Simulation summary

DFT (r2SCAN) predicts that substitutional cadmium on the vanadium site (Cd_V) in wolframite-type indium orthovanadate (on 1 of 4 sublattice sites) has a net spin moment of the cell of 3 μB and a largest spin moment on one atom of 0.465 μB.
MGGAC gives substitutional tin on the antimony site (Sn_Sb) (next to 4 Al) in InAl3P2Sb2 [R3m] (on 1 of 8 sublattice sites) (remark: doubtful: the moment doesn't fit the electron count, so bands are partly filled on this k-mesh) a net spin moment of the cell of 0.556 μB and a largest spin moment on one atom of 0.158 μB.
DFT (r2SCAN) predicts that substitutional fluorine on the oxygen site (F_O) in MoOBr4 [I4] (on 1 of 5 sublattice sites) has a net spin moment of the cell of 1 μB and a largest spin moment on one atom of 0.326 μB.
GAM predicts that V substituting for Pt in 1T-PtS2 [P-3m1] (16.7% V) (remark: doubtful) has a net spin moment of the cell of 1.062 μB.
r2SCAN+D3(BJ)-ATM gives substitutional bismuth on the selenium site (Bi_Se) (site 2 of 3) in Cd2SeTe [Pmm2] (on 1 of 6 sublattice sites) (remark: doubtful) a net spin moment of the cell of 0.333 μB and a largest spin moment on one atom of 0.101 μB.
DFT (r2SCAN) gives a neutral Zn vacancy (site 2 of 8) in MgCdZn8Te10 [P1] (40-atom cell) (remark: doubtful: the moment doesn't fit the electron count, so bands are partly filled on this k-mesh) a net spin moment of the cell of 1.344 μB and a largest spin moment on one atom of 0.159 μB.
DFT (PBEsol) gives Cu substituting for Cd in Rb2MgCdF6 [Fm-3m] (1 in 4) a net spin moment of the cell of 1 μB and a largest spin moment on one atom of 0.737 μB.
hybrid DFT (HSE06) predicts that substitutional iron on the gallium site (Fe_Ga) in Ag2GaGeTe4 [I-4] (on 1 of 4 sublattice sites) has a net spin moment of the cell of 1.791 μB and a largest spin moment on one atom of 3.333 μB.
DFT (r2SCAN) predicts that substitutional germanium on the phosphorus site (Ge_P) in Al4PAs3 [I-42m] (on 1 of 5 sublattice sites) (remark: doubtful: the moment doesn't fit the electron count, so bands are partly filled on this k-mesh) has a net spin moment of the cell of 0.750 μB and a largest spin moment on one atom of 0.105 μB.
EV93 predicts that a neutral In vacancy (next to 1 In, 2 S and 1 Se) in a sheet of In2SeS (32-atom cell) has a net spin moment of the cell of 1 μB and a largest spin moment on one atom of 0.095 μB.
DFT (r2SCAN) predicts that a neutral vacant fluorine site (Va_F) in Rb2MgMnF6 [Fm-3m] (40 atoms per supercell) has a net spin moment of the cell of 19 μB and a largest spin moment on one atom of 4.441 μB.
r2SCAN+rVV10 predicts that a neutral vacant oxygen site (Va_O) in ReOCl4 [I4] (30 atoms per supercell) (remark: doubtful) has a net spin moment of the cell of 7 μB and a largest spin moment on one atom of 0.937 μB.
hybrid DFT (HSE06) gives a neutral Al-on-P antisite (site 3 of 7) in In5GaAlP7 [R3m] (42-atom cell) (remark: doubtful) a net spin moment of the cell of 0.500 μB and a largest spin moment on one atom of 0.044 μB.
DD-RSH-CAM predicts that a neutral vacant phosphorus site (Va_P) (site 3 of 4) in Al2PAs [P1] (32 atoms per supercell) (remark: doubtful) has a net spin moment of the cell of 0.250 μB and a largest spin moment on one atom of 0.049 μB.
DFT (PBEsol) predicts that substitutional gold on the silicon site (Au_Si) in zinc metasilicate ilmenite (on 1 of 8 sublattice sites) has a net spin moment of the cell of 1 μB and a largest spin moment on one atom of 0.344 μB.
r2SCAN+rVV10 predicts that substitutional nickel on the zinc site (Ni_Zn) in stannite-type CZGeS (on 1 of 4 sublattice sites) (remark: doubtful: the moment doesn't fit the electron count, so bands are partly filled on this k-mesh) has a net spin moment of the cell of 1.333 μB and a largest spin moment on one atom of 0.963 μB.
DFT (r2SCAN) predicts that Cu substituting for Mn (15-fold site) in Mn5Si3 [P63/mcm] (1 in 20) (remark: doubtful: the cells may be in different spin or electronic states, so their differences needn't come from the stated change) has a net spin moment of the cell of 46.12 μB.
rVV10 predicts that substitutional indium on the lead site (In_Pb) in SbPbF7 [P-1] (on 1 of 4 sublattice sites) has a net spin moment of the cell of 1 μB and a largest spin moment on one atom of 0.234 μB.
vdW-DF2 gives substitutional oxygen on the fluorine site (O_F) (site 2 of 5) in BaAgF5 [P-1] (on 1 of 20 sublattice sites) a net spin moment of the cell of 1 μB and a largest spin moment on one atom of 0.944 μB.
PBEsol+SOC predicts that substitutional europium on the yttrium site (Eu_Y) in BaYF5 [C2/c] (on 1 of 4 sublattice sites) has a net spin moment of the cell of 5.955 μB, a largest spin moment on one atom of 5.862 μB and a largest orbital moment on one atom, in size of 1.310 μB.
DFT (r2SCAN) predicts that the neutral silver self-interstitial (Ag_i) in LiAgCl2 [P-4m2] (32 atoms per supercell) has a net spin moment of the cell of 1 μB and a largest spin moment on one atom of 0.128 μB.
r2SCAN+D3(BJ) gives substitutional calcium on the bismuth site (Ca_Bi) (site 2 of 2) in SrBi2O4 [C2/m] (on 1 of 8 sublattice sites) a net spin moment of the cell of 1 μB and a largest spin moment on one atom of 0.314 μB.
r2SCAN+D3(BJ) gives substitutional hydrogen on the oxygen site (H_O) in gold(III) oxide chloride (AuOCl) [R-3] (on 1 of 12 sublattice sites) a net spin moment of the cell of 1 μB and a largest spin moment on one atom of 0.220 μB.
OFR2 gives a neutral lead-on-tellurium antisite defect (Pb_Te) in Pb4S3Te [Amm2] (32 atoms per supercell) (remark: doubtful: the moment doesn't fit the electron count, so bands are partly filled on this k-mesh) a net spin moment of the cell of 1.122 μB and a largest spin moment on one atom of 0.204 μB.
r2SCAN+D3(BJ) predicts that substitutional tin on the gallium site (Sn_Ga) in Ga2S2Se [I41md] (on 1 of 12 sublattice sites) has a net spin moment of the cell of 1 μB and a largest spin moment on one atom of 0.223 μB.
DFT (PBEsol) gives Ru substituting for Nb in GdNbO4 [C2/c] (1 in 4) (remark: doubtful: a missing or small moment may come from starting with too little spin, or none) a net spin moment of the cell of 29 μB.
revTPSS predicts that substitutional bismuth on the selenium site (Bi_Se) (site 2 of 4) in a sheet of WMo2Se4Te2 (on 1 of 12 sublattice sites) has a net spin moment of the cell of 1 μB and a largest spin moment on one atom of 0.230 μB.
r2SCAN+rVV10 predicts that La substituting for Zr in ZrW2O8 [Pmn21] (1 in 4) has a net spin moment of the cell of 1 μB and a largest spin moment on one atom of 0.247 μB.
r2SCAN+D3(BJ) predicts that substitutional arsenic on the selenium site (As_Se) in Hf2PtS5Se [P3m1] (on 1 of 4 sublattice sites) (remark: doubtful: the moment doesn't fit the electron count, so bands are partly filled on this k-mesh) has a net spin moment of the cell of 0.752 μB and a largest spin moment on one atom of 0.148 μB.
hybrid DFT (HSE06) gives substitutional niobium on the vanadium site (Nb_V) (site 2 of 3) in Ba5V5O14 [P-3m1] (on 1 of 5 sublattice sites) a net spin moment of the cell of 5 μB and a largest spin moment on one atom of 2.258 μB.
DFT (r2SCAN) predicts that substitutional tellurium on the aluminum site (Te_Al) in scandium orthoaluminate perovskite (on 1 of 8 sublattice sites) has a net spin moment of the cell of 1 μB and a largest spin moment on one atom of 0.166 μB.
AM05+U gives Pd substituting for Zn in zinc-blende ZnS [F-43m] (1 in 16) a net spin moment of the cell of 1.999 μB and a largest spin moment on one atom of 0.857 μB.